Computed values

Calculations on rhombohedral Ca3Ni7B2 (R-3m) with r2SCAN yield a ħω_max of 77 meV.
Calculations on monoclinic Mn2Si(P2O7)2 (C2/c) with r²SCAN+U yield a specific heat at constant volume at 298 K of 0.680 J g⁻¹ K⁻¹.
With r²SCAN+rVV10, we obtain for orthorhombic BaAu2SiSe4 (I222) (at 600 kelvin) a phonon thermal conductivity along the a axis of 0.81 W/m-K, a κ_ph ∥ b of 0.28 W/m-K and a lattice thermal conductivity along the c axis of 0.54 W/m-K.
With r²SCAN + SOC, we obtain for p-type carriers in enargite-type copper selenophosphate (remark: The undoped crystal's own electrons and holes change the coefficient by 10 μV/K or more up to 10¹⁹ per cm³ at 600 K and up to 10²⁰ at 900 K, and the second set's often at heavier doping and lower temperature too. Those values, of which some even have their sign reversed, hang on the gap, and on giving electrons and holes the same relaxation time. r2SCAN usually makes a gap too narrow. HSE06 gives these bands a gap of 1.02 eV) a maximum S²σ/τ at room temperature for abs(S) ≥ 100 μV/K of 6.0 ×10¹⁰ W/(m K² s).
With PBEsol + SOC, we obtain for hexagonal WNiP (P-62m) a superconducting gap Δ of 1.1 meV, a relative spread of SC gap values of 14 %, a London magnetic penetration depth of 100 nm, a coherence length ξ of 19 nm, a renormalized Sommerfeld coefficient γ_0(1 + λ_ep) of 12 mJ/(K² mol of formula units) and an electronic density of states N(E_F) for both spin directions of 0.98 per eV per atom.
With r²SCAN + SOC, we obtain for p-type carriers in orthorhombic Y3TaO7 (Cmcm) a max. power factor/τ (T = 300 K) of 7.6 ×10¹⁰ W/(m K² s), a max. power factor/τ (T = 600 K) of 19 ×10¹⁰ W/(m K² s) and a max. power factor/τ (T = 900 K) of 26 ×10¹⁰ W/(m K² s).
Calculations on B4C (Cm) with r2SCAN yield a Fröhlich coupling constant α for holes of 0.201, an E_bind of the hole polaron of 18 meV, a hole-polaron mass m_pol of 0.59 m_0 and an effective longitudinal optical phonon frequency of 88 meV.
Calculations on hexagonal NbMnSi (P-62m) with r2SCAN yield a Nb root mean square displacement (1D RMSD) at 0 K of 0.033 Å, a Mn root mean square displacement (1D RMSD) at 0 K of 0.039 Å and a Si root mean square displacement (1D RMSD) at 0 K of 0.044 Å.
Calculations on monoclinic Cu2MgSiTe3S (Cm) with r²SCAN + SOC (remark: The undoped crystal's own electrons and holes change the coefficient by 10 μV/K or more up to 10¹⁸ per cm³ at 900 K, and the second set's often at heavier doping and lower temperature too. Those values hang on the gap, and on giving electrons and holes the same relaxation time. r2SCAN usually makes a gap too narrow. HSE06 gives these bands a gap of 1.62 eV) yield a σ/τ (undoped, best-conducting axis, 600 K) of 0.00011 ×10¹⁸ per Ω m s, a σ/τ (undoped, best-conducting axis, 900 K) of 0.0093 ×10¹⁸ per Ω m s, a second-highest principal conductivity over scattering time at 600 K without doping of 6.4e-05 ×10¹⁸ per Ω m s, a second-highest principal conductivity over scattering time at 900 K without doping of 0.0050 ×10¹⁸ per Ω m s, an intrinsic conductivity per relaxation time σ/τ at 600 K along the least conductive axis of 6.1e-05 ×10¹⁸ per Ω m s and an intrinsic conductivity per relaxation time σ/τ at 900 K along the least conductive axis of 0.0048 ×10¹⁸ per Ω m s.
With r2SCAN, we obtain for trigonal TlAlMo2O8 (thallium aluminum molybdate) (P-3m1) an average volume per atom of 16.5 Å³/atom.
Calculations on the Zn 2p core level of MgZnSi2P4 (I-4) (reference: zinc, in space group 194) with r2SCAN yield an E_B measured from E_VBM of 1021.10 eV, a shift in binding energy of -0.70 eV, a core-level binding energy shift due to initial-state effects of -1.38 eV and a final-state contribution to the core-level shift of 0.68 eV.
With r2SCAN, we obtain for monoclinic Na2AgF4 (P21/c) (remark: without LO-TO splitting) a top zone-centre optical mode of 461 cm^-1.
With r²SCAN+rVV10, we obtain for tetragonal CoCrS2 (P-4m2) (at 600 kelvin) (remark: metallic, and in good metals electrons carry most of the heat; the lattice part leaves out scattering by electrons, so may be too high) a phonon thermal conductivity along the a axis of 14 W/m-K, a κ_ph ∥ b of 14 W/m-K and a lattice thermal conductivity along the c axis of 1.4 W/m-K.
With HSE06 + SOC, we obtain for p-type carriers in ilmenite LN a max. power factor/τ (T = 300 K) of 33 ×10¹⁰ W/(m K² s), a max. power factor/τ (T = 600 K) of 45 ×10¹⁰ W/(m K² s) and a max. power factor/τ (T = 900 K) of 44 ×10¹⁰ W/(m K² s).
Calculations on tetragonal MgPdAu2 (P4/mmm) with PBEsol + SOC yield a TCR at room temperature of 0.35 % per K, a 77 K resistivity of 1.3 μΩ·cm, a lowest 8 nm nanowire resistivity among the three axes at room temperature of 27 μΩ·cm, a 300 K current-weighted mean free path of conduction electrons of 33 nm, a Drude lifetime τ_D at room temperature of 33 fs and a κ_el at room temperature from the Wiedemann–Franz relation of 110 W/m-K.
Calculations on Y2AgZnAs2O2 (P-4m2) (at 300 K) with r2SCAN (remark: metallic, and in good metals electrons carry most of the heat; the lattice part leaves out scattering by electrons, so may be too high) yield a phonon thermal conductivity along the a axis of 2.8 W/m-K, a κ_ph ∥ b of 2.8 W/m-K and a lattice thermal conductivity along the c axis of 0.66 W/m-K.
With r²SCAN + SOC, we obtain for n-type conduction in rhombohedral YBiO3 (R3c) a thermopower S with 1e+18 carriers/cm³ at room temperature of -574 μV/K, a thermopower S with 1e+19 carriers/cm³ at room temperature of -377 μV/K, a thermopower S with 1e+20 carriers/cm³ at room temperature of -189 μV/K and a thermopower S with 1e+21 carriers/cm³ at room temperature of -56 μV/K.
With r2SCAN, we obtain for orthorhombic La2CuInS5 (Pnma) an rms displacement of La along the a axis at 298 K of 0.089 Å, an rms displacement of La along the b axis at 298 K of 0.073 Å, a 298 K rms displacement ⟨u_c²⟩^(1/2) of lanthanum atoms of 0.093 Å, an rms displacement of Cu along the a axis at 298 K of 0.155 Å, an rms displacement of Cu along the b axis at 298 K of 0.127 Å and a 298 K rms displacement ⟨u_c²⟩^(1/2) of copper atoms of 0.107 Å.
With r²SCAN+rVV10, we obtain for AgAlSiSe4 (I-4) (remark: without LO-TO splitting) a top zone-centre optical mode of 427 cm^-1.
With r2SCAN, we obtain for chalcopyrite Ga2AsP (I-42d) a temperature coefficient of the conduction band edge at room temperature (fixed lattice) of -0.18 meV/K, a fixed-lattice zero-point renormalisation of the conduction band edge of -24 meV and an electron–phonon renormalisation of the conduction band minimum at room temperature with fixed lattice parameters of -63 meV.
With r2SCAN, we obtain for BiCu2O4 (I41/a) a lattice vibrational free energy at 50 K of 58 meV atom⁻¹, a lattice vibrational free energy at 100 K of 56 meV atom⁻¹, a lattice vibrational free energy at 200 K of 44 meV atom⁻¹, a lattice vibrational free energy at 298 K of 25 meV atom⁻¹, a lattice vibrational free energy at 600 K of -72 meV atom⁻¹ and a lattice vibrational free energy at 1000 K of -258 meV atom⁻¹.
With HSE06, we obtain for the O 1s core level of orthorhombic BaCoOS (Cmcm) an E_B measured from E_VBM of 527.26 eV.
With r2SCAN, we obtain for rhombohedral Ba4Ir3TaO12 (R-3m) (at 600 kelvin) a cubic-to-harmonic force ratio in percent at classical thermal displacements of 21, a Γ_4ph as a percentage of Γ_total for heat-carrying phonons of 16 and a percentage contribution of tunneling to thermal conductivity of 23.
With r2SCAN, we obtain for orthorhombic Ca2CdP2 (Cmc21) an elastic tensor component C11 of 129 GPa, an elastic tensor component C12 of 35.3 GPa, an elastic tensor component C13 of 30.5 GPa, an elastic tensor component C22 of 97.0 GPa, an elastic tensor component C23 of 36.1 GPa and an elastic tensor component C33 of 65.9 GPa.
With r²SCAN+rVV10, we obtain for CdZnTe2 (P-4m2) a Cd root mean square displacement (1D RMSD) at 298 K of 0.141 Å, a Zn root mean square displacement (1D RMSD) at 298 K of 0.135 Å and a Te root mean square displacement (1D RMSD) at 298 K of 0.118 Å.
With r²SCAN+rVV10, we obtain for orthorhombic LaScSe3 (Pnma) (at 600 kelvin) an ω at 50% κ_ph accumulation (100 nm grains) of 60 cm^-1 and an ω at 90% κ_ph accumulation (100 nm grains) of 159 cm^-1.
With r²SCAN+rVV10, we obtain for Ba2CaAl2P4 (C2/m) a phonon cutoff frequency of 470 cm^-1, a highest LO phonon frequency at Γ of 470 cm^-1, a first moment of the normalized phonon density of states of 211 cm^-1, a Debye temperature from the mean lattice vibrational frequency of 404 K, a largest phonon band gap of 25 cm^-1 and a ZPE of 39.2 meV atom⁻¹.
With r²SCAN + SOC, we obtain for n-type conduction in cubic DyCu4In (F-43m) (remark: The undoped crystal's own electrons and holes change the coefficient by 10 μV/K or more up to 10²⁰ per cm³ at 300 K, up to 10²⁰ at 600 K and up to 10²⁰ at 900 K, and the second set's often at heavier doping and lower temperature too. Those values, of which some even have their sign reversed, hang on the overlap, and on giving electrons and holes the same relaxation time. r2SCAN can close a real gap. In the DFT code and without spin-orbit coupling, HSE06 gives these bands no gap) a max. power factor/τ (T = 300 K) of 7.2 ×10¹⁰ W/(m K² s), a max. power factor/τ (T = 600 K) of 25 ×10¹⁰ W/(m K² s) and a max. power factor/τ (T = 900 K) of 48 ×10¹⁰ W/(m K² s).
Calculations on p-type carriers in hexagonal ordered W0.5Mo0.5Se2 (P-6m2) with r²SCAN + SOC (remark: The undoped crystal's own electrons and holes change the coefficient by 10 μV/K or more up to 10¹⁸ per cm³ at 900 K, and the second set's often at heavier doping and lower temperature too. Those values hang on the gap, and on giving electrons and holes the same relaxation time. r2SCAN usually makes a gap too narrow. HSE06 gives these bands a gap of 1.30 eV) yield a thermopower S with 1e+18 carriers/cm³ at 600 K of 604 μV/K, a thermopower S with 1e+19 carriers/cm³ at 600 K of 407 μV/K, a thermopower S with 1e+20 carriers/cm³ at 600 K of 215 μV/K and a thermopower S with 1e+21 carriers/cm³ at 600 K of 66 μV/K.
Calculations on hexagonal Ce(CO3)F (cerium carbonate fluoride) (P-62c) with r²SCAN+U and HSE06 yield an elastic tensor component C11 of 174 GPa, an elastic tensor component C12 of 85.8 GPa, an elastic tensor component C13 of 56.2 GPa, an elastic tensor component C33 of 266 GPa and an elastic tensor component C44 of 35.7 GPa.
With r2SCAN, we obtain for Mg2(SeO3)F2 (Pnma) (at 300 K) a phonon frequency below which 50% of the heat is carried of 72 cm^-1 and a phonon frequency below which 90% of the heat is carried of 225 cm^-1.
With r2SCAN, we obtain for triclinic Ba2CuTeO6 (P-1) (at 300 kelvin) an ω at 50% κ_ph accumulation (100 nm grains) of 51 cm^-1 and an ω at 90% κ_ph accumulation (100 nm grains) of 201 cm^-1.